PBEsol ΔSCF on r2SCAN+rVV10 geometries predicts that a surface O atom (bonded to 2 Al, and to Zr of the adsorbate; 0.7 Å below the adsorbate-free surface's top heavy atom) beside reacted Zr(NMe2)4 (turned into C8H25N4Zr (with H from the slab, on O)) on amorphous Al2O3 with a surface OH density of 7.2 nm⁻² (adsorbed at an areal density of 0.45/nm²) (remark: its lab check passed, but had no case like this; one small patch, and a learned potential made the glass; the surface is metastable, as it has a lower form; other products may be lower) has an O 1s binding energy (referenced to the vacuum level of the adsorbate-free surface, calibrated to one measured line) of 535.44 eV and an O 1s CLS relative to the substrate component of -0.60 eV. PBEsol ΔSCF on r2SCAN+rVV10 geometries predicts that a surface O atom (bonded to H and Si, and to Ru of the adsorbate; level with the adsorbate-free surface's top heavy atom) beside the adsorbed product of the step O-Ru(C5H5)* + HCOOH → O-Ru(O2CH)* + CpH (earlier: RuCp2 binds at O-H and loses Cp as CpH) on (101) surface of α-cristobalite SiO2 with a single-silanol density of 4.9 nm⁻² (adsorbed at an areal density of 0.61/nm²) (remark: its lab check passed, but had no case like this; the product may have lower forms) has an O 1s binding energy (referenced to the vacuum level of the adsorbate-free surface, calibrated to one measured line) of 539.89 eV and an O 1s CLS relative to the substrate component of 1.95 eV. r2SCAN ΔSCF on r2SCAN+rVV10 geometries predicts that a surface O atom (bonded to 2 Hf, and to Si of the adsorbate; level with the adsorbate-free surface's top heavy atom) beside intact adsorbed SiF4 on pristine (001) facet of m-HfO2 (adsorbed at an areal density of 0.95/nm²) (remark: its lab check passed, but had no case like this; the surface is metastable, as it has a lower form; at best metastable, as a reacted form is lower; a bond of the surface opens) has an O 1s binding energy (referenced to the vacuum level of the adsorbate-free surface, calibrated to one measured line) of 537.43 eV, an O 1s CLS relative to the substrate component of 1.38 eV, an initial-state contribution to the O 1s core-level shift relative to the substrate peak of 0.51 eV and an O 1s final-state shift vs. the substrate line of 0.87 eV.